Within DFT-r2SCAN, GaN in the flat-layer P6_3/mmc-type hexagonal structure (planarity imposed), with Ca on 8.33% and Ta on 4.17% of cation sites (stress-free, one quasi-random Ga42Ca4Ta2N48 cell) (remark: not checked against measurements) is found to have an energy relative to the wurtzite phase of 382.7 meV per formula unit.
Within DFT (LDA), B1-phase Ga₀.₇₅Sc₀.₂₅N with La occupying 2.08% of cation sites (stress-free, one quasi-random Ga35Sc12LaN48 cell) (remark: the same calculation in r2SCAN+rVV10 missed its lab check) is found to have an energy relative to the wurtzite phase of 452.6 meV per formula unit.
zinc blende GaN doped with 25% Y on the cation sites (stress-free, one quasi-random Ga36Y12N48 cell) was studied in r2SCAN+rVV10 (remark: not checked against measurements), where its energy relative to the wurtzite phase equals 78.2 meV per formula unit.
AlN:Lu (33.3 cat%), layered hexagonal structure with the layers fixed flat (stress-free, one quasi-random Al32Lu16N48 cell) was studied in DFT-r2SCAN (remark: not checked against measurements), where its energy relative to the wurtzite phase equals 177.6 meV per formula unit.
zinc blende Al₀.₈₃Sc₀.₁₇N doped with 12.5% La on the cation sites (stress-free, one quasi-random Al34Sc8La6N48 cell) was studied in DFT-PBEsol (remark: not checked against measurements), where its energy relative to the wurtzite phase equals 69.3 meV per formula unit.
Within DFT (LDA), B1-phase ZnO with Cd occupying 8.33% of cation sites (stress-free, one quasi-random Zn44Cd4O48 cell) (remark: the same calculation in r2SCAN+rVV10 missed its lab check) is found to have an energy relative to the wurtzite phase of 205.6 meV per formula unit.
B1-phase Al₀.₇₅Sc₀.₂₅N with Gd occupying 16.7% of cation sites (stress-free, one quasi-random Al28Sc12Gd8N48 cell) was studied in DFT (LDA) (remark: the same calculation in r2SCAN+rVV10 missed its lab check), where its energy relative to the wurtzite phase equals 102.5 meV per formula unit.
Within r2SCAN+rVV10, zinc blende ZnO doped with 33.3% Be on the cation sites (stress-free, one quasi-random Zn32Be16O48 cell) (remark: not checked against measurements) is found to have an energy relative to the wurtzite phase of 1.8 meV per formula unit.